DFT results

DFT (PBEsol) run on AgInSnTe4 (I-4, no. 82) finished: E_f = -0.18 eV atom⁻¹
WC run on Li2PdIn (F-43m, no. 216) finished: E_f = -0.50 eV atom⁻¹
SCAN run on HfPdCoGa (F-43m, no. 216) (remark: doubtful: it includes the strain energy of another functional's geometry) finished: E_f = -0.69 eV atom⁻¹
hybrid DFT (HSE06) run on Au2CuIn (I-4m2, no. 119) (remark: doubtful: it includes the strain energy of another functional's geometry) finished: E_f = -0.15 eV atom⁻¹
SevenNet-0 (machine-learned potential) run on Sr2ZrNbO6 (I4/m, no. 87) finished: E_f = -3.00 eV atom⁻¹
DFT-LDA run on Ag2S3 (R-3m) finished: E_f = -0.02 eV atom⁻¹
RPA@r2SCAN run on InB5P3Sb3 (P3m1, no. 156) finished: E_f = 0.04 eV atom⁻¹
SevenNet-0 (machine-learned potential) run on Ba2CuCl6 (I4/mmm) finished: E_f = -1.91 eV atom⁻¹
hybrid DFT (HSE06) run on RuCoCuAl (P4mm, no. 99) (remark: doubtful: it includes the strain energy of another functional's geometry) finished: E_f = -0.13 eV atom⁻¹
DFT (r2SCAN) run on Ga2AlAsN2 (C222_1, no. 20) finished: E_f = -0.51 eV atom⁻¹
r2SCAN+rVV10 run on Ti2SnS6 (P-3m1, no. 164) finished: E_f = -1.22 eV atom⁻¹
hybrid DFT (HSE06) run on InGaSbAs (Pmm2, no. 25) (remark: doubtful: it includes the strain energy of another functional's geometry) finished: E_f = -0.29 eV atom⁻¹
r2SCAN+rVV10 run on Cd3Be2Se4Te (R3m, no. 160) finished: E_f = -0.59 eV atom⁻¹
DFT (PBEsol) run on LuCu2O4 (I4_1/a, no. 88) finished: E_f = -1.74 eV atom⁻¹
hybrid DFT (HSE06) run on VTaMoIr (F-43m, no. 216) finished: E_f = -0.43 eV atom⁻¹
LAK run on Cu4Al (I4/m) (remark: doubtful: it includes the strain energy of another functional's geometry) finished: E_f = -0.12 eV atom⁻¹
MACE-MPA-0 (machine-learned potential) run on BaPb5ZrO8 (Immm, no. 71) finished: E_f = -1.77 eV atom⁻¹
DFT (r2SCAN) run on Nb6MoRu (I4/mmm, no. 139) finished: E_f = -0.18 eV atom⁻¹
MACE-MPA-0 (machine-learned potential) run on Sb8Te3 (R-3m) (remark: doubtful: it includes the strain energy of another functional's geometry) finished: E_f = -0.06 eV atom⁻¹
hybrid DFT (HSE06) run on YNi3Si2 (P6/mmm) finished: E_f = -0.74 eV atom⁻¹
DFT (r2SCAN) run on BaGe3Te4 (Pm, no. 6) finished: E_f = -0.50 eV atom⁻¹
SCAN run on TlSe-type InGaSe2 (I4/mcm, no. 140), I4/mcm symmetry prior to optimization (remark: doubtful: it includes the strain energy of another functional's geometry) finished: E_f = -0.53 eV atom⁻¹
SevenNet-0 (machine-learned potential) run on Rh2Cu4Al9 (P-3m1) finished: E_f = -0.47 eV atom⁻¹
rev-vdW-DF2 run on W2MoS2Se4 (P3m1, no. 156) finished: E_f = -0.71 eV atom⁻¹